Calculated properties

free-standing (110) slab of polar orthorhombic (Pca21) Hf0.5Zr0.5O2 with 8 cation layers, polar axis c, Hf and Zr in alternate planes, with 3 × (O added as a peroxide) on each face per 37 Å² cell by r2SCAN+rVV10 (remark: not checked against measurements) → interlayer spacing between cation layers 7 and 8 (numbered from the surface with the higher vacuum level) 1.646 angstrom
free-standing (101) slab of polar orthorhombic (Pca21) HfO2 with 8 cation layers, polar axis c, with 1 × (OH⁻ added on the positive face and H⁺ added on the negative face) per 36 Å² cell by r2SCAN+rVV10 (remark: not checked against measurements) → interplanar spacing of cation planes 7 and 8, indexed from the surface the polarization points toward 1.615 angstrom
free-standing (001) slab of polar orthorhombic (Pca21) ZrO2 with 12 cation layers, polar axis c, with 1 × (F⁻ added on the positive face and O replaced by F on the negative face) per 27 Å² cell by r2SCAN+rVV10 (remark: not checked against measurements) → interplanar spacing of cation planes 7 and 8, indexed from the surface the polarization points toward 2.540 angstrom, interplanar spacing of cation planes 8 and 9, indexed from the surface the polarization points toward 2.542 angstrom, interplanar spacing of cation planes 9 and 10, indexed from the surface the polarization points toward 2.538 angstrom, interplanar spacing of cation planes 10 and 11, indexed from the surface the polarization points toward 2.557 angstrom, interplanar spacing of cation planes 11 and 12, indexed from the surface the polarization points toward 2.518 angstrom